DFT (PBEsol) run on LaAgCuZn3 [P-6m2, No. 187] finished: room-temperature resistivity = 20.0 μΩ-cm